Simulation summary

We ran DFT (r2SCAN) on an In atom (bonded to 4 O at 2.04 to 2.17 Å) in amorphous oxide with a metal composition of In:Ga:Zn = 2:3:1 (undefected host, quenched structure no. 3) (remark: such values missed their lab check, which had only other elements; a learned potential made the glass) and found that its quadrupole coupling C_Q of ¹¹⁵In is -355 MHz and its field-gradient asymmetry η is 0.31.

We ran LAK on r²SCAN geometries on an In atom (bonded to 5 O; 3.23 Å from the defect) at an O vacancy with one H 3.3 Å away (charge -1; as H on metal; the missing O was bonded to 2 Ga and 1 Zn; the metals nearest to the vacant site are In at 1.5 Å, Ga at 1.8 Å, Zn at 2.1 Å, In at 3.2 Å and Ga at 3.3 Å) in amorphous In-Ga-Zn oxide (In:Ga:Zn = 1:2:1) (remark: such values missed their lab check, which had only other elements; a learned potential made the glass; metals trap two of the electrons, and in HSE06 such forms are almost never as stable as charge +1) and found that its quadrupole coupling C_Q of ¹¹⁵In is 236 MHz.

When an In atom (bonded to 5 O; 2.92 Å from the defect) at interstitial H (charge -1; as a hydroxyl; nearest metals In at 2.3 Å, In at 2.4 Å, In at 2.7 Å, In at 2.9 Å and In at 2.9 Å) in amorphous ternary oxide containing indium and gallium in a mole ratio of 3 to 1 is calculated with LAK on r²SCAN geometries (remark: such values missed their lab check, which had only other elements; a learned potential made the glass; metals trap two of the electrons, and in HSE06 such forms are almost never as stable as charge +1), the quadrupole coupling C_Q of ¹¹⁵In is 206 MHz.

When an In atom (with a share of the trapped electrons; neighbours O at 2.06, 2.10, 2.15 and 2.35 Å; nearest metal In at 2.97 Å; 1.94 Å from the defect) at an O vacancy (charge 0; the missing O was bonded to 4 In; nearest metals In at 1.6 Å, In at 1.9 Å, In at 2.0 Å, In at 2.7 Å and In at 3.6 Å) in amorphous In-Ga-Zn oxide (In:Ga:Zn = 4:1:1) is calculated with DFT (r2SCAN) (remark: such values missed their lab check, which had only other elements; a learned potential made the glass), the quadrupole coupling C_Q of ¹¹⁵In is 132 MHz and the field-gradient asymmetry η is 0.44.

When an In atom (bonded to 5 O at 2.02 to 2.19 Å) in amorphous In-Zn oxide (In:Zn = 2:1) (defect-free, quenched sample 6) is calculated with HSE06 on r²SCAN geometries (remark: such values missed their lab check, which had only other elements; a learned potential made the glass; the sign means little, as η is near 1), the quadrupole coupling C_Q of ¹¹⁵In is 198 MHz.

We ran LAK on r²SCAN geometries on an In atom (bonded to 4 O and 1 H; to 5 O without the defect; 2.37 Å from the defect) at an O vacancy holding one H (charge +1; as H on metal; the missing O was bonded to 4 In; nearest metals In at 2.0 Å, In at 2.3 Å, In at 2.4 Å, In at 2.8 Å and In at 4.0 Å) in amorphous In2O3 (remark: such values missed their lab check, which had only other elements; a learned potential made the glass) and found that its quadrupole coupling C_Q of ¹¹⁵In is -234 MHz.

We ran HSE06 on r²SCAN geometries on an In atom (with a share of the trapped electrons; neighbours O at 2.20, 2.20, 2.21 and 2.60 Å; nearest metal In at 3.06 Å; 1.67 Å from the defect) at an O vacancy (charge 0; the missing O was bonded to 2 In and 2 Zn; nearest metals In at 1.7 Å, Zn at 1.7 Å, In at 2.4 Å, Zn at 2.7 Å and Zn at 3.1 Å) in amorphous In-Ga-Zn oxide (In:Ga:Zn = 5:1:6) (remark: such values missed their lab check, which had only other elements; a learned potential made the glass) and found that its quadrupole coupling C_Q of ¹¹⁵In is -284 MHz and its field-gradient asymmetry η is 0.62.

We ran HSE06 on r²SCAN geometries on an In atom (bonded to 5 O; to 4 O without the defect; 3.71 Å from the defect) at an O vacancy with one H 2.6 Å away (charge -1; as H on metal; the missing O was bonded to 2 In and 1 Ga; the metals nearest to the vacant site are In at 1.4 Å, In at 1.9 Å, Ga at 2.2 Å, In at 3.4 Å and In at 3.4 Å) in amorphous ternary oxide containing indium and gallium in a mole ratio of 2 to 1 (remark: such values missed their lab check, which had only other elements; a learned potential made the glass; metals trap two of the electrons, and in HSE06 such forms are almost never as stable as charge +1) and found that its quadrupole coupling C_Q of ¹¹⁵In is 236 MHz.

When an In atom (bonded to 6 O at 2.06 to 2.48 Å) in amorphous In-Ga-Zn oxide (In:Ga:Zn = 10:1:1) (defect-free, quenched sample 6) is calculated with HSE06 on r²SCAN geometries (remark: such values missed their lab check, which had only other elements; a learned potential made the glass), the quadrupole coupling C_Q of ¹¹⁵In is 338 MHz.

We ran DFT (r2SCAN) on an In atom (bonded to 4 O; 3.71 Å from the defect) at interstitial H (charge -1; as H on metal; nearest metals Zn at 1.6 Å, Zn at 1.7 Å, Zn at 2.8 Å, Zn at 3.1 Å and Zn at 3.2 Å) in amorphous In-Zn oxide (In:Zn = 1:3) (remark: such values missed their lab check, which had only other elements; a learned potential made the glass; usually not the lowest form at this charge; includes a lasting rearrangement of the glass) and found that its quadrupole coupling C_Q of ¹¹⁵In is 230 MHz and its field-gradient asymmetry η is 0.77.

When an In atom (bonded to 5 O; to 4 O without the defect; 2.12 Å from the defect) at an O vacancy (charge +2; the missing O was bonded to 1 In and 2 Ga; nearest metals Ga at 2.1 Å, In at 2.1 Å, Ga at 2.6 Å, Ga at 3.0 Å and In at 3.5 Å) in amorphous oxide with a metal composition of In:Ga:Zn = 1:4:1 is calculated with HSE06 on r²SCAN geometries (remark: such values missed their lab check, which had only other elements; a learned potential made the glass), the quadrupole coupling C_Q of ¹¹⁵In is 115 MHz.

When an In atom (bonded to 6 O; 3.86 Å from the defect) at an O vacancy holding one H (charge +1; as H on metal; the missing O was bonded to 1 In and 2 Zn; nearest metals Zn at 1.9 Å, Zn at 2.0 Å, In at 2.1 Å, In at 3.3 Å and Ga at 3.4 Å) in amorphous In-Ga-Zn oxide (In:Ga:Zn = 3:1:2) is calculated with DFT (r2SCAN) (remark: such values missed their lab check, which had only other elements; a learned potential made the glass), the quadrupole coupling C_Q of ¹¹⁵In is -219 MHz and the field-gradient asymmetry η is 0.60.

We ran HSE06 on r²SCAN geometries on an In atom (bonded to 5 O at 2.06 to 2.60 Å) in amorphous ternary oxide containing indium and gallium in a mole ratio of 1 to 2 (undefected host, quenched structure no. 4) (remark: such values missed their lab check, which had only other elements; a learned potential made the glass) and found that its quadrupole coupling C_Q of ¹¹⁵In is -201 MHz.

When an In atom (bonded to 5 O at 2.06 to 2.21 Å) (the higher in coupling of 2 such) in amorphous ternary oxide containing indium and zinc in a mole ratio of 5 to 1 (undefected host, quenched structure no. 6) is calculated with HSE06 on r²SCAN geometries (remark: such values missed their lab check, which had only other elements; a learned potential made the glass), the quadrupole coupling C_Q of ¹¹⁵In is 352 MHz.

We ran HSE06 on r²SCAN geometries on an In atom (bonded to 5 O; 3.78 Å from the defect) at an O vacancy with one H 3.7 Å away (charge +1; as H on metal; the missing O was bonded to 3 In and 1 Zn; the metals nearest to the vacant site are Zn at 1.6 Å, In at 2.1 Å, In at 2.6 Å, Zn at 3.0 Å and In at 3.0 Å) in amorphous In-Ga-Zn oxide (In:Ga:Zn = 5:1:3) (remark: such values missed their lab check, which had only other elements; a learned potential made the glass) and found that its quadrupole coupling C_Q of ¹¹⁵In is -231 MHz.

We ran DFT (r2SCAN) on an In atom (bonded to 6 O; 4.00 Å from the defect) at an O vacancy holding two H (charge 0; as two H on metals; the missing O was bonded to 3 In and 1 Zn; nearest metals In at 2.1 Å, In at 2.1 Å, Zn at 2.3 Å, In at 2.5 Å and Zn at 2.9 Å) in amorphous oxide with a metal composition of In:Ga:Zn = 3:1:1 (remark: such values missed their lab check, which had only other elements; a learned potential made the glass) and found that its quadrupole coupling C_Q of ¹¹⁵In is -407 MHz and its field-gradient asymmetry η is 0.07.